crystal	space group	case	method	remark	result	experiment
tetragonal GaSiTe4	I-4, no. 82	Zn on the Ga site, 1 of 8 replaced	HSE06	doubtful: the cells may differ in a second way, such as a distortion that only some of them made, so their differences needn't come from the stated change	density of electronic states g(E) within roughly 0.4 eV on either side of the Fermi level 0.506 states/eV per atom	-
monoclinic La5Ag4	C2/m, no. 12	(010) slab, 6.0 Å slab	r²SCAN	-	vacuum work function 3.02 eV	-
orthorhombic K4ZnBi2	C2221, no. 20	Sb on the Bi site, 1 of 8 replaced	PET-MAD-S 1.6 (machine-learned potential)	-	substitutional energy -0.30 eV	-
monoclinic Sb4Se3Te3	Cm, no. 8	-	HSE06+D3(BJ)	-	computed energy gap 0.37 eV	Sb2Se1.5Te1.5 (alloy): optical gap = 0.09 eV (optical properties)
tetragonal La2Ni4InGa3	P-4m2, no. 115	neutral Ga-on-La antisite, calculated in a cell of 30 atoms	optPBE-vdW	-	density of electronic states g(E) within roughly 0.4 eV on either side of the Fermi level 0.710 states/eV per atom	-
tetragonal Fe2PtNi	I4/mmm, no. 139	Al on the Fe site, 1 of 16 replaced	N12	doubtful: it includes the strain energy of another functional's geometry	substitutional energy -1.43 eV	-
cubic MgNi2Al	Fm-3m, no. 225	neutral C in an interstitial position, 32 atoms per supercell, pure elements as reference	LDA	doubtful: it includes the strain energy of another functional's geometry	energy of formation 1.97 eV	-
monoclinic In6Se7S	C2/m, no. 12	small pair separation	BEEF-vdW	-	density of electronic states g(E) within roughly 0.4 eV on either side of the Fermi level 0.182 states/eV per atom	-
hexagonal SrAuAs	P-6m2, no. 187	(11-20) slab, 11.0 Å slab	MACE-MPA-0 (machine-learned potential)	-	specific surface energy 0.72 J/m^2	-
HfPdAs	P-62m	-	MS-B86bl	-	computed energy gap 0.00 eV	-
rhombohedral Ca4IrO6	R-3c, no. 167	Ga on the Ir site, 1 of 4 replaced	r²SCAN	-	lattice constant a 9.313 Å; c 11.13 Å; mean distance between the dopant and its 6 nearest neighbours 2.017 Å; change in average atomic volume -0.221 %	-
tetragonal Nb3Si2	P4/mbm, no. 127	(101) slab, 9.3 Å slab	HSE06	-	vacuum work function 3.76 eV	-
monoclinic Ag5Cu4	C2/m, no. 12	Pt on the Ag site (site 2 of 3), 1 of 20 replaced	BEEF-vdW	-	density of electronic states g(E) within roughly 0.4 eV on either side of the Fermi level 0.299 states/eV per atom	-
monoclinic KV5S8	C2/m, no. 12	neutral vanadium vacancy (site 2 of 3), calculated in a cell of 28 atoms	vdW-DF-cx	-	density of electronic states g(E) within roughly 0.4 eV on either side of the Fermi level 0.584 states/eV per atom; spin polarisation near the Fermi level 4.78 %; net spin magnetic moment per cell 2.188 μ_B; maximum atom-resolved spin moment 0.882 μ_B	-
Sc5In2Al	I4/mmm	neutral Sc vacancy (next to 2 Al, 4 In and 6 Sc), 32-atom cell	LDA	-	density of electronic states g(E) within roughly 0.4 eV on either side of the Fermi level 1.191 states/eV per atom	-
Ta2VC2	R-3m	(11-20) surface, 7.7 Å film	PBEsol	-	computed energy gap 0.00 eV	-
GdOs2Si2	I4/mmm	(100) surface, 4.1 Å film	PBEsol	-	density of electronic states g(E) within roughly 0.2 eV on either side of the Fermi level 0.978 states/eV per atom; spin polarisation near the Fermi level 7.22 %	-
tetragonal CaPt2AlSi	P4/nmm, no. 129	(100) slab, 4.1 Å slab	PET-OMat-S (machine-learned potential)	-	specific surface energy 0.99 J/m^2	-
trigonal HfZrS2Se2	P3m1, no. 156	I on the Se site (site 4 of 4), 1 of 16 replaced	HSE06+D3(BJ)	-	computed widest band gap in the vicinity of the Fermi level 1.051 eV; computed energy of the lowest unoccupied state relative to the highest occupied state 0.000 eV	-
triclinic CuClI	P-1, no. 2	(100) slab, 12.0 Å slab	MVS	-	density of electronic states g(E) within roughly 0.2 eV on either side of the Fermi level 0.987 states/eV per atom	-
monoclinic Nb3CoSb	P21/m, no. 11	-	PBEsol+DMFT	-	highest long-lived on-site d-electron moment in the paramagnetic (PM) phase 0.147 μ_B; largest instantaneous d-shell moment m_inst 1.766 μ_B; ratio of the quasiparticle effective mass to the band mass 1.182	-
Pt5Ag	Cmmm	-	HSE06	-	density of electronic states g(E) within roughly 0.2 eV on either side of the Fermi level 0.679 states/eV per atom	-
monoclinic SnGe2Si3N8	Cc, no. 9	-	r²SCAN	-	mean atomic volume 12.0 Å³/atom	-
NbMoCo6	Pmm2	Fe substituting for Mo, 1 in 4	r²SCAN+rVV10	-	density of electronic states g(E) within roughly 0.4 eV on either side of the Fermi level 0.839 states/eV per atom; spin polarisation near the Fermi level -40.43 %; net spin magnetic moment per cell 30.19 μ_B; maximum atom-resolved spin moment 3.059 μ_B	-
β-BFO	Pnma, no. 62	(001) slab, 5.4 Å slab	HSE06	not the ground state	net magnetic moment μ 1.00 μ_B/atom	-
rhombohedral Sr2AuN	R-3m, no. 166	(11-20) slab, 5.7 Å slab	PBEsol	-	vacuum work function 2.81 eV	-
β-YDS	C2/m, no. 12	Nb on the Si site, 1 of 6 replaced	PBEsol	-	substitutional energy 2.66 eV	-
monoclinic Co2Pd3Ni4	C2/m, no. 12	(110) slab, 10.2 Å slab	HSE12	-	density of electronic states g(E) within roughly 0.2 eV on either side of the Fermi level 0.196 states/eV per atom; spin polarisation near the Fermi level 7.29 %; maximum atom-resolved spin moment 2.464 μ_B	-
SrNiTeO6	P312	-	SevenNet-0 (machine-learned potential)	-	frequency of the lowest Γ-point optical mode (negative values denote imaginary frequencies) 99.58 cm^-1	-
monoclinic La5YSb6	C2/m, no. 12	-	r²SCAN+SOC	-	density of electronic states g(E) within roughly 0.4 eV on either side of the Fermi level 0.128 states/eV per atom	-
monoclinic Mg2Zn2Sn3HgTe8	C2, no. 5	-	PBEsol	-	average nearest-neighbor distance around Hg (CN = 4) 2.854 Å; average nearest-neighbor distance around Sn (CN = 4) 3.055 Å	-
CaPt2B2C	I4/mmm	neutral Pt interstitial, 30-atom cell	r²SCAN	-	largest atomic shift in the host crystal 0.601 Å	-